gaseous GaCl2(NEt2), name: dichloro(diethylamido)gallium by r²SCAN-D4//ωB97X-D3(BJ) (remark: this method's mean absolute error is over its lab check's limit) => vertical IP 8.33 eV
gaseous SnCl2(NH3), name: amminedichlorotin by CCSD(T)//ωB97X-D3(BJ) (remark: not checked against measurements) => vertical IP 9.30 eV, adiabatic ionisation potential (AIP) 8.81 eV, AEA (anion consists of loosely bound fragments) 0.94 eV, VDE (fragmented anion, loosely held together) 1.97 eV
gaseous BH2(NEtMe), name: (ethylmethylamino)borane by ωB97M-V//ωB97X-D3(BJ) => vertical IP 9.48 eV
gaseous SiH2(vinyl), name: dihydrido(vinyl)silicon by B2GP-PLYP-D3(BJ)//ωB97X-D3(BJ) (remark: not checked against measurements) => vertical IP 7.77 eV, adiabatic ionisation potential (AIP) 7.05 eV, electron affinity (vertical) 0.76 eV, adiabatic electron affinity (AEA) 1.22 eV, anion vertical electron detachment energy (VEDE) 1.70 eV